Calculated properties

[Au(SO4)(OH)]2- (solvent: water), linear, singlet, ligand bound by 1 sulfuryl O; ligand, in any protonation state: sulfate by B3LYP-D4/C-PCM with 12 explicit outer waters => mean Au–O(sulfuryl) bond length 2.062 Å, average gold–hydroxide bond distance 2.017 Å, no. of H-bonds donated to outer H₂O 0.00, hydrogen-bond number N_HB (donor: outer waters, acceptor: solute) 8